crystal  system  method  Bader partial charge on the nickel atom [e]  total Bader charge of the ligands [e]  outward movement of the Ni atom [Å]  shortest bond distance from the Ni atom to the surface [Å]  number of bonds still linking the Ni atom to the surface
NiCl2(10-14)  top Ni atom (originally bonded to 5 Cl) carrying 2 NMe2 (the surface has 2 Cl fewer), 1.44 nm² cell  r²SCAN+rVV10  1.09  -0.83  0.32  2.37  3